DFT results

formula; space group; case; method; remark; result
SnZrO3; R3m; -; r2SCAN meta-GGA; -; "lowest optical phonon at the zone centre (negative if imaginary) 149.9 cm⁻¹; mean electronic relative permittivity 5.330; long-wavelength refractive index (mean over directions) 2.309; birefringence (extraordinary less ordinary index) -0.107"
Ba2Ag2PSb; P-6m2; -; SevenNet-0 (machine-learned potential); -; lowest optical phonon at the zone centre (negative if imaginary) 48.85 cm⁻¹
δ-MoN; P63mc; +3% uniaxial strain along [0001]; DFT (PBEsol); -; mean transverse strain -0.874 %
Ag4In; P-6m2; (0001)-plane biaxial strain: +2.4%; DFT (PBEsol); doubtful; energy relative to the unstrained cell 8.622 meV/atom